Computed values

rVV10 run on TaMnPd6 in P4/mmm finished: c13 = 139.5 GPa, c33 = 252.7 GPa, c44 = 108.0 GPa, maximum atom-resolved spin moment = 4.117 μ_B, element-resolved orbital moment for the most magnetic element = 0.021 μ_B, Poisson's ratio (Voigt–Reuss–Hill average) = 0.301
DFT-r2SCAN run on Hf3W in Immm, in the Ta3W lattice finished: average nearest-neighbor distance = 2.710 angstrom, mean distance d_avg of the 14 nearest atoms from the Hf site = 3.026 angstrom
MS-PBEl run on Eu2InBi5 in I4/mmm (remark: not the ground state) finished: electronic DOS in a window of about ±0.2 eV centered on the Fermi energy = 0.760 states/eV per atom, spin polarization ratio near the Fermi energy = 34.79 %, maximum atom-resolved spin moment = 6.559 μ_B
DFT-r2SCAN run on BeZn4Se4Te in R3m finished: ΔE_f = -0.78 eV/atom
PET-OMat-S (machine-learned potential) run on TiCu2Ga5 in I4/mmm finished: bulk modulus B = 94 GPa
DFT-HSE06 run on BaSrZrTaO6 in P4/nmm finished: electronic DOS in a window of about ±0.4 eV centered on the Fermi energy = 0.174 states/eV per atom
MACE-MPA-0+D3(BJ) (machine-learned potential) run on InGa3Al4Se8 in P3m1 finished: lowest Γ-point phonon frequency excluding acoustic modes (imaginary reported as negative) = 15.21 cm-1
DFT-PBEsol run on TaRhCoZn in F-43m, +2.4% (110) biaxial strain finished: magnetic moment = 0.12 μ_B/atom